{"compound": "clean GaAs(110) surface under +1.5% in-plane strain", "system": "reaction AsH3(g) → AsH2* + H* (dissociative adsorption; AsH2 goes to the Ga atom and H to the As atom) at two bonded surface atoms (bare Ga and bare As), 1.39 nm² surface cell", "method": "ωB97M-V//r2SCAN+rVV10", "remark": "r2SCAN+rVV10 missed its lab check on barriers", "activation barrier (from the adsorbed state) [eV]": 1.47, "transition-state energy (relative to the separated reactants) [eV]": 0.80, "reverse barrier [eV]": 1.58}
{"compound": "MgF2 surface with (110) orientation", "system": "ligand transfer F* + AlCl(CH3)2 → CH3* + AlFCl(CH3), which hands CH3 to a top Mg atom (originally bonded to 5 F; already with 1 CH3 in place of as many F), 1.58 nm² surface cell", "method": "r2SCAN+rVV10", "remark": "this method missed its lab check on barriers; no saddle was found; the ligand ends on another atom", "activation barrier (from the adsorbed state) [eV]": 3.02}
{"compound": "α-cristobalite SiO2(101) with 4.9 single silanols per nm²", "system": "reaction Ga-O-H* + SiMe3(NMe2) → Ga-O-SiMe3* + HNMe2 (next cycle's ligand exchange; following O-H* + GaMe3 → O-GaMe2* + CH4 and then O-GaMe2* + H2O → O-GaMe(OH)* + CH4 and then O-GaMe(OH)* + H2O → O-Ga(OH)2* + CH4; the grafted Ga is bonded to one O and one OH of the surface), 1.63 nm² cell", "method": "r2SCAN+rVV10", "remark": "this method missed its lab check on barriers; a higher saddle may lie on the way; the barrier may be largely the molecule's release from another site; the starting surface has a lower form", "activation barrier (from the adsorbed state) [eV]": 1.30, "transition-state energy (relative to the separated reactants) [eV]": -0.15, "reverse barrier (from the adsorbed products) [eV]": 0.99}
{"compound": "GaP(110), otherwise clean", "system": "reaction C2H5* + H* → C2H6(g) (recombinative desorption) at two bonded surface atoms (Ga-C2H5 and P-H), 1.25 nm² supercell", "method": "HSE06-D3(BJ)//r2SCAN+rVV10", "remark": "r2SCAN+rVV10 missed its lab check on barriers; a higher saddle may lie on the way", "activation barrier [eV]": 1.82, "reverse barrier (from the adsorbed products) [eV]": 1.92}
{"compound": "otherwise bare In0.5Ga0.5As(110)", "system": "reaction H* + H* → H2(g) (recombinative desorption) at two bonded surface atoms (Ga-H and As-H), 1.46 nm² surface cell", "method": "ωB97M-V//r2SCAN+rVV10", "remark": "r2SCAN+rVV10 missed its lab check on barriers; a higher saddle may lie on the way; one random arrangement of the alloy", "activation barrier [eV]": 1.58, "reverse barrier (from the adsorbed products) [eV]": 1.55}
{"compound": "β-Si3N4(0001) surface with 6.0 NH2 groups and 6.0 NH groups per nm²", "system": "etch step (*N)SiF3 + H(g) → *N• + SiHF3(g) (H• breaking the last Si-N back bond, from the Si side; once the site has reacted with 2 HF), 1.50 nm² surface cell", "method": "HSE06-D3(BJ)//r2SCAN+rVV10 with a ωB97M-V cluster correction", "remark": "r2SCAN+rVV10 missed its lab check on barriers; a lower path may exist; any barrier to the etchant's arrival is left out; semilocal DFT tends to lower or remove radicals' barriers; the saddle covers only a later part of the step", "activation barrier (from the adsorbed state) [eV]": 0.90, "transition-state energy (relative to the separated reactants) [eV]": 0.94, "overall barrier (largest rise from any state to a later one, desorption included) [eV]": 0.94}
{"compound": "Cu(111) clean surface", "system": "reaction Cl* + SiH3* → SiH3Cl (ligand's removal by a reducing agent's fragment; following SiH3Cl → SiH3* + Cl*; the grafted Si is bonded to three Cu of the surface), 0.88 nm² surface cell", "method": "RPBE//r2SCAN+rVV10", "remark": "not checked against measurements; a lower path may exist", "activation barrier [eV]": 0.91, "reverse barrier (from the adsorbed products) [eV]": 0.45}
{"compound": "2×1-reconstructed clean Si(001)", "system": "reaction Ge2H6(g) → Ge2H5* + H* (dissociative adsorption) at neighbouring atoms of two dimers in one row (bare Ge and bare Ge), 2.36 nm² surface cell", "method": "r2SCAN+rVV10", "remark": "this method missed its lab check on barriers", "activation barrier (from the adsorbed state) [eV]": 0.34}
{"compound": "hydroxylated monoclinic-phase HfO2(-111) at 2.3 terminal plus 2.3 bridging OH per nm²", "system": "reaction O-H* + InCl3 → O-InCl2* + HCl (first ligand exchange), 1.31 nm² supercell", "method": "RPBE//r2SCAN+rVV10", "remark": "r2SCAN+rVV10 missed its lab check on barriers; no saddle was found", "activation barrier (from the adsorbed state) [eV]": 1.41}
{"compound": "H-passivated Si(111)", "system": "reaction SiH3CH3(g) + H* → SiH2CH3* + H2(g) (exchange with a surface group; the two bonds swap partners) at a surface Si atom, 1.15 nm² surface cell", "method": "ωB97M-V//r2SCAN+rVV10 with a CCSD(T) cluster correction", "remark": "not checked against measurements", "activation barrier (from the adsorbed state) [eV]": 2.79, "transition-state energy (relative to the separated reactants) [eV]": 2.58, "reverse barrier (from the adsorbed products) [eV]": 2.83, "overall barrier (largest rise from any state to a later one, desorption included) [eV]": 2.79}
{"compound": "AlN(11-20), otherwise clean", "system": "reaction Cl* + H* → HCl(g) (recombinative desorption) at two bonded surface atoms (Al-Cl and N-H), 1.07 nm² supercell", "method": "r2SCAN+rVV10", "remark": "this method missed its lab check on barriers; a lower path may exist; no saddle was found", "activation barrier [eV]": 2.67}
{"compound": "amorphous Si2N2O", "system": "reaction Si-N + CH3OH → Si-OCH3 + H-N of one molecule with one Si-N bond, mean over 3 typical bonds", "method": "r2SCAN+rVV10", "remark": "barely checked against measurements; a learned potential made the glass; probably about 0.2 eV too low, to judge by coupled cluster on molecules; at some sites the attacked bond doesn't fully break; at some sites it includes the molecule's move from another atom, where it may react more easily", "activation barrier (from the molecule's lowest state beside the bond) [eV]": 1.97}
{"compound": "(01-12) surface of α-AlF3 at its pentacoordinate site", "system": "ligand transfer F* + B(CH3)3 → CH3* + BF(CH3)2, which hands CH3 to a top Al atom (originally bonded to 5 F), 1.92 nm² surface cell", "method": "RPBE//r2SCAN+rVV10", "remark": "r2SCAN+rVV10 missed its lab check on barriers", "activation barrier (from the adsorbed state) [eV]": 0.81, "transition-state energy (relative to the separated reactants) [eV]": 1.06, "reverse barrier (from the adsorbed products) [eV]": 0.17, "overall barrier (largest rise from any state to a later one, desorption included) [eV]": 1.26}
{"compound": "Ge(100)-(2×1) slab fully I-capped at the dimers, one I per dimer atom", "system": "etch step (*Ge)2(*GeI)GeI + HF(g) → (*Ge)2(*GeI)GeF + HI(g) (HF replacing I), 1.28 nm² surface cell", "method": "r2SCAN+rVV10", "remark": "this method missed its lab check on barriers", "activation barrier (from the adsorbed state) [eV]": 1.20, "transition-state energy (relative to the separated reactants) [eV]": 0.97, "reverse barrier (from the adsorbed products) [eV]": 0.84}
{"compound": "bixbyite-structure In2O3(111) surface hydroxylated with 3.4 bridge-bonded OH per nm²", "system": "reaction OH* + tBuOH → OtBu* + H2O (surface group's replacement), 1.78 nm² surface cell", "method": "ωB97M-V//r2SCAN+rVV10", "remark": "not checked against measurements; the barrier may be largely the molecule's release from another site; the product isn't quite the equation's", "activation barrier (from the adsorbed state) [eV]": 0.37, "transition-state energy (relative to the separated reactants) [eV]": -0.96, "reverse barrier (from the adsorbed products) [eV]": 0.01, "overall barrier (largest rise from any state to a later one, desorption included) [eV]": 0.95}
{"compound": "otherwise clean silicon (001)-2×1 surface with one carbon atom just beneath the site", "system": "reaction BH2* → BH* + H* (decomposition of an adsorbed fragment; the group's H moves to a surface Si atom that is three or more bonds from its site, and its B atom bonds to a surface Si atom that is two bonds from its site) at the two atoms of one dimer (Si-BH2 and Si-H), 2.36 nm² surface cell", "method": "rev-vdW-DF2//r2SCAN+rVV10", "remark": "r2SCAN+rVV10 missed its lab check on barriers; may be too high, as neighbouring dimers tilt alike at a saddle; the surface rearranged as it relaxed", "activation barrier [eV]": 0.86}
{"compound": "hydroxylated monoclinic ZrO2(-111) with 2.3 singly coordinated (terminal) OH, 2.3 bridging OH and 2.3 H2O per nm²", "system": "reaction O-H* + SiH3(NiPr2) → O-SiH3* + HNiPr2 (first ligand exchange), 1.33 nm² surface cell", "method": "rev-vdW-DF2//r2SCAN+rVV10", "remark": "r2SCAN+rVV10 missed its lab check on barriers; other bonds change too", "activation barrier (from the adsorbed state) [eV]": 0.07, "transition-state energy (relative to the separated reactants) [eV]": -0.72, "reverse barrier (from the adsorbed products) [eV]": 0.40}
{"compound": "InF3(01-12)", "system": "ligand transfer F* + HCOOH → HCOO* + HF, which hands HCOO to a top In atom (originally bonded to 6 F), 1.17 nm² cell", "method": "ωB97M-V//r2SCAN+rVV10", "remark": "r2SCAN+rVV10 missed its lab check on barriers; a lower path may exist; the barrier may be largely the molecule's release from another site", "activation barrier (from the adsorbed state) [eV]": 1.06, "transition-state energy (relative to the separated reactants) [eV]": -0.04, "reverse barrier (from the adsorbed products) [eV]": 0.32}
{"compound": "clean InN(10-10)", "system": "reaction NH2N(CH3)2(g) → NH2* + N(CH3)2* (dissociative adsorption; NH2 goes to the In atom and N(CH3)2 to the N atom) at two bonded surface atoms (bare In and bare N), 1.61 nm² cell", "method": "r2SCAN+rVV10", "remark": "this method missed its lab check on barriers; a carrier lies partly on the slab's underside; a higher saddle may lie on the way", "activation barrier (from the adsorbed state) [eV]": 2.53, "transition-state energy (relative to the separated reactants) [eV]": 0.46, "reverse barrier [eV]": 2.80}
{"compound": "diamond(100)-(2×1), with one H on each dimer atom", "system": "etch step (*C)2(*CH)CH + HF(g) → (*C)2(*CH)CF + H2(g) (HF replacing H), 1.01 nm² cell", "method": "HSE06-D3(BJ)//r2SCAN+rVV10", "remark": "r2SCAN+rVV10 missed its lab check on barriers", "activation barrier (from the adsorbed state) [eV]": 4.23, "transition-state energy (relative to the separated reactants) [eV]": 4.09, "reverse barrier (from the adsorbed products) [eV]": 3.34, "overall barrier (largest rise from any state to a later one, desorption included) [eV]": 4.23}
{"compound": "As2Se3 in the amorphous state", "system": "reaction As-Se + HF → As-F + H-Se of one molecule with one As-Se bond, reaction at the bond whose TS lies lowest of those examined", "method": "PBE0-D3(BJ) on r2SCAN+rVV10 geometries", "remark": "barely checked against measurements; a learned potential made the glass; probably about 0.2 eV too low, to judge by coupled cluster on molecules", "activation barrier (from the molecule's lowest state beside the bond) [eV]": 0.92}
{"compound": "LaF3 surface with (0001) orientation", "system": "ligand transfer F* + SiFCl3 → Cl* + SiF2Cl2, which hands Cl to a top La atom (originally bonded to 9 F), 1.33 nm² surface cell", "method": "RPBE//r2SCAN+rVV10", "remark": "r2SCAN+rVV10 missed its lab check on barriers; a lower path may exist; other bonds change too", "activation barrier (from the start of the path) [eV]": 0.48, "transition-state energy (relative to the separated reactants) [eV]": 0.73, "reverse barrier (from the adsorbed products) [eV]": 0.78}
{"compound": "fluorinated β-phase Ga2O3(010) with 11.6 F per square nanometre", "system": "ligand transfer F* + SiH2Cl2 → Cl* + SiH2FCl, which hands Cl to a top Ga atom (originally bonded to 3 F and 2 O), 1.37 nm² surface cell", "method": "RPBE//r2SCAN+rVV10", "remark": "r2SCAN+rVV10 missed its lab check on barriers; a lower path may exist; the surface is metastable, as it has a lower form", "activation barrier (from the adsorbed state) [eV]": -0.03, "transition-state energy (relative to the separated reactants) [eV]": 0.55, "reverse barrier (from the adsorbed products) [eV]": 0.52}
{"compound": "HfSiO4 in the amorphous state", "system": "reaction Si-O + HCl → Si-Cl + H-O of one molecule with one Si-O bond, at a typical Si–O–Si linkage of 138°, breaking bond 1.62 Å, target Si bonded to 4 O, leaving O to 2 Si", "method": "r2SCAN on r2SCAN+rVV10 geometries", "remark": "barely checked against measurements; a learned potential made the glass; other bonds change too; probably about 0.2 eV too low, to judge by coupled cluster on molecules; the search is unsure in glasses with a metal; includes the molecule's move from another atom, where it may react more easily; the attacked bond doesn't fully break", "activation barrier (from the molecule's lowest state beside the bond) [eV]": 0.92}
{"compound": "c(4×4)β reconstruction of clean AlAs(001)", "system": "reaction Si2H6(g) → SiH3* + SiH3* (dissociative adsorption) at the two atoms of one dimer (bare As and bare As), the block's centre dimer, cell area 1.28 nm²", "method": "RPBE//r2SCAN+rVV10", "remark": "r2SCAN+rVV10 missed its lab check on barriers", "activation barrier (from the adsorbed state) [eV]": 1.70, "transition-state energy (relative to the separated reactants) [eV]": 2.04, "overall barrier (largest rise from any state to a later one) [eV]": 2.04}
{"compound": "H-free amorphous silicon oxycarbide with 9 at.% C (Si42C10O64 model)", "system": "reaction Si-O + CH3OH → Si-OCH3 + H-O of one molecule with one Si-O bond, for cleavage of one 1.67 Å bond selected for a low transition-state energy, where the attacked Si has 4 O neighbors and the departing O has 2 Si neighbors, with an Si–O–Si angle of 158°", "method": "rev-vdW-DF2 on r2SCAN+rVV10 geometries", "remark": "barely checked against measurements; the glass is a bond-switching model; other bonds change too; probably about 0.2 eV too low, to judge by coupled cluster on molecules; includes the molecule's move from another atom, where it may react more easily", "activation barrier (from the molecule's lowest state beside the bond) [eV]": 0.71}
{"compound": "Al(111) clean surface", "system": "reaction AlMe2* → AlMe* + Me* (further dissociation; following AlMe3 → AlMe2* + Me*; the grafted Al is bonded to two Al of the surface), 1.10 nm² surface cell", "method": "rev-vdW-DF2//r2SCAN+rVV10", "remark": "not checked against measurements", "activation barrier [eV]": 0.28, "reverse barrier [eV]": 0.14}
{"compound": "OH-terminated α-Al2O3(0001) with a bridging-OH coverage of 15.3 per nm²", "system": "reaction O-H* + Cu(hfac)2 → O-Cu(hfac)* + Hhfac (first ligand exchange), 1.37 nm² surface cell", "method": "RPBE//r2SCAN+rVV10", "remark": "r2SCAN+rVV10 missed its lab check on barriers; crowded by its periodic images", "activation barrier (from the adsorbed state) [eV]": 1.25, "transition-state energy (relative to the separated reactants) [eV]": 1.94, "reverse barrier (from the adsorbed products) [eV]": 0.25}
{"compound": "Ta2O5 in the amorphous state", "system": "reaction Ta-O + CH3OH → Ta-OCH3 + H-O of one molecule with one Ta-O bond, for one representative 2.11 Å Ta–O bond, attacked Ta coordinated by 6 O, leaving O by 3 Ta, at 104° and 127° to the breaking bond", "method": "r2SCAN on r2SCAN+rVV10 geometries", "remark": "barely checked against measurements; a learned potential made the glass; other bonds change too; probably about 0.2 eV too low, to judge by coupled cluster on molecules; the search is unsure in glasses with a metal; the attacked bond doesn't fully break", "activation barrier (from the molecule's lowest state beside the bond) [eV]": 0.74}
{"compound": "GaN(0001) with 3 Cl per 4 outermost Ga atoms", "system": "etch step *GaCl2 + *N + HF(g) + HF(g) → *GaCl2-F + *N-H + HF(g), where F is shared with Ga and Ga (HF splitting its H-F bond over GaCl2 and N, with a second HF as the proton's relay), 1.05 nm² surface cell", "method": "ωB97M-V//r2SCAN+rVV10", "remark": "not checked against measurements; a higher saddle may lie on the way; other bonds change too; the polar slab has an unscreened field; the saddle covers only a later part of the step", "activation barrier (from the adsorbed state) [eV]": 1.89, "transition-state energy (relative to the separated reactants) [eV]": 0.92, "overall barrier (largest rise from any state to a later one, desorption included) [eV]": 1.89}